First-principles data

rev-vdW-DF2 gives Rh(111) with adsorbed PF$_{2}$O a shortest bond from adsorbate O to surface Rh of 2.13 Å, a shortest bond from adsorbate P to surface Rh of 2.20 Å, a O-P bond length within the adsorbate of 1.54 Å and a P-F bond length within the adsorbate of 1.58 Å.